Computed values

When a defect pair of phosphorus on the indium site and a substitutional beryllium impurity at the indium site in zinc-blende InP (charge 0, Cs symmetry, local vibrational mode: the 6th highest of 13 found about its light atoms, mostly of atoms other than the defect's Be and P, in a phonon gap) is calculated with DFT (r2SCAN) (remark: further local modes may be missing), the proportion of the vibrational mode's kinetic energy localised on the phosphorus neighbour with the greater share among the 2 at 2.28 Å from the defect's phosphorus is 0.29, the fractional contribution to the mode kinetic energy from the lesser contributor of 2 phosphorus atoms 2.28 Å from the defect's phosphorus is 0.27, the fraction of the mode's kinetic energy on a P atom 2.27 Å from the defect's Be atom is 0.06, the modal kinetic energy fraction (one P at 2.31 Å from the defect P) is 0.04, the greater of the fractional contributions to the mode kinetic energy from the 2 P neighbours 2.24 Å away from the Be of the defect is 0.04 and the lesser of the fractional contributions to the mode kinetic energy from the 2 P neighbours 2.24 Å away from the Be of the defect is 0.03.
We ran DFT (r2SCAN) on a defect pair of a substitutional nitrogen impurity at the oxygen site and a substitutional aluminum impurity at the yttrium site in cubic Y2O3 (charge +4, C1 symmetry, local vibrational mode: the 4th highest of 6, mainly a stretch of O-Al) and found that its fraction of the mode's kinetic energy on one O atom 1.75 Å from the defect Al atom is 0.49, its fraction of the mode's kinetic energy on one O atom 1.73 Å from the defect Al atom is 0.23, its KE(defect Al)/KE(mode) is 0.21 and its vibration angle of the defect's Al atom from a ⟨111⟩ direction is 15 deg.
We ran DFT (r2SCAN) on a defect pair of the oxygen interstitial and a substitutional antimony impurity at the silicon site in zinc-blende Si0.5Ge0.5 (F-43m, #216) (an ordered alloy, charge -1, Cs symmetry, local vibrational mode: the 5th highest of 8, mostly of atoms other than the defect's O) and found that its greater of the fractional contributions to the mode kinetic energy from the 2 Si neighbours 1.75 Å away from the O of the defect is 0.28, its lesser of the fractional contributions to the mode kinetic energy from the 2 Si neighbours 1.75 Å away from the O of the defect is 0.27 and its mode KE fraction on one nearby Si is 0.05.
We ran DFT (r2SCAN) on a defect pair of a substitutional tantalum impurity at the tungsten site and a substitutional nitrogen impurity at the sulfur site in 2H-WS2 (P63/mmc, #194) (2H polytype, at the measured lattice, charge -1, Cs symmetry, local vibrational mode: the highest of 4) and found that its KE(defect N)/KE(mode) is 0.92 and its angle between the c axis and the displacement of the defect N atom is 25 deg.
When a defect pair of the hydrogen interstitial and a substitutional sulfur impurity in cubic diamond (C) (charge -1, Cs symmetry, local vibrational mode: the highest of 3, mainly a stretch of S-H) is calculated with DFT (r2SCAN), the KE(defect H)/KE(mode) is 0.98, the fraction of the mode's kinetic energy on one S atom 1.28 Å from the defect H atom is 0.02 and the vibration angle of the defect's H atom from a ⟨111⟩ direction is 0 deg.
When a defect pair of a native oxygen interstitial and a substitutional hafnium impurity at the aluminum site in α-Al2O3 (charge -1, C1 symmetry, local vibrational mode: the highest of 3) is calculated with DFT (r2SCAN), the KE(defect O)/KE(mode) is 0.36, the mode kinetic energy fraction on O at 2.14 Å from the defect's O is 0.26, the mode kinetic energy fraction on O at 2.16 Å from the defect's O is 0.22, the mode KE fraction on one nearby O is 0.07 and the angle between the c axis and the displacement of the defect O atom is 19 deg.
We ran DFT (r2SCAN) on a defect pair of the oxygen interstitial and a substitutional phosphorus impurity at the silicon site in 4H-SiC (4H polytype, charge -1, Cs symmetry, local vibrational mode: the 4th highest of 5, mostly of atoms other than the defect's O and P, in a phonon gap) and found that its greater of the fractional contributions to the mode kinetic energy from the 2 C neighbours 1.88 Å away from the P of the defect is 0.42, its KE(defect P)/KE(mode) is 0.08, its lesser of the fractional contributions to the mode kinetic energy from the 2 C neighbours 1.88 Å away from the P of the defect is 0.07, its normalised kinetic energy distribution (KED) weight of the C atom contributing more to the mode out of 2 nearby is 0.07, its fraction of the mode's kinetic energy on a Si atom 1.80 Å from the defect's O atom is 0.04 and its fractional contribution of a nearby carbon atom to the kinetic energy of the mode (lesser of 2 such contributions) is 0.03.
When Be on Ga's site next to Be on Ga's site in wurtzite GaN (P63mc) (charge -1, Cs symmetry, local vibrational mode: the 8th highest of 9, in a phonon gap) is calculated with DFT (r2SCAN), the fraction of the mode's kinetic energy on one N atom 1.72 Å from the defect Be atom is 0.31, the fractional contribution to the mode's kinetic energy from the defect beryllium atom whose nearest nitrogen neighbour is closer is 0.23, the fraction of the mode's kinetic energy on one N atom 1.71 Å from the defect Be atom is 0.15, the fraction of the mode's kinetic energy on one N atom 1.70 Å from the defect Be atom is 0.09 and the angle between the c axis and the displacement of the defect Be atom with the shorter nearest-N distance is 82 deg.